Computed values

| crystal | space group | system | method | remark | result | experiment |
|---|---|---|---|---|---|---|
| tetragonal CaTiO3 | #140 | +1.5% uniaxial strain along [110], other dimensions held | CAM-B3LYP | - | computed E_gap 6.84 eV | unstrained CaTiO3 (perovskite, Pnma): band gap 3.56 eV |
| Ni4Al | #87 | - | PET-OMat-S (machine-learned potential) | - | average volume per atom 11.2 A^3/atom | - |
| SrCrO4 | #62 | - | DFT-r2SCAN | - | electron effective mass m* 4.51 m_0 | - |
| TaGeW2Si2 | Amm2 | at 5 GPa | DFT-r2SCAN | - | density of states within about 0.2 eV of the Fermi energy 0.537 states/eV per atom | - |
| LuZrSbO6 | #149 | - | vdW-DF-C09 | - | electron effective mass m* 0.42 m_0 | - |
| CdSiO3 | #51 | - | SOGGA | doubtful | hole effective mass (harmonic mean over directions) 2.736 m_0 | - |
| Sr2PdGa3 | #69 | - | BEEF-vdW | - | density of states within about 0.4 eV of the Fermi energy 0.682 states/eV per atom; relative energy vs. the P-6m2 polymorph 17.87 meV per atom | - |
| W5Te8 | #12 | - | DFT (LDA) | doubtful: it includes the strain energy of another functional's geometry | ΔEf 0.09 eV atom⁻¹ | - |
| Hf5Al4 | #193 | - | vdW-DF3-opt2 | - | ΔEf -0.31 eV atom⁻¹ | - |
| RuCu5 | #123 | - | BEEF-vdW | - | ΔEf 0.11 eV atom⁻¹ | - |
| FeNbF6 | #225 | at 4.5 GPa | rVV10 | - | total magnetic moment per atom 0.38 Bohr magnetons per atom | - |
| SnHgZn2S4 | #121 | - | MACE-MPA-0 (machine-learned potential) | - | lowest q = 0 optical phonon frequency ν_opt (minus sign if imaginary) 39.80 cm⁻¹ | - |
| Zn2Hf7O16 | R-3 | - | SOGGA | doubtful: it includes the strain energy of another functional's geometry | ΔEf -3.15 eV atom⁻¹ | - |
| Mo2VSe2Te4 | #156 | +2% biaxial strain in the (0001) plane, other dimensions held | revTPSS | - | largest local magnetic moment (spin contribution) 1.179 μ_B | - |
| ordered Cd0.4Mg0.6Se | #119 | - | DFT-HSE06 | - | computed Eg^dir 2.492 eV | - |
| ordered Mg0.25Cd0.5Zn0.25Te | #111 | - | DFT-PBEsol | - | electron effective mass m* 0.09 m_0 | - |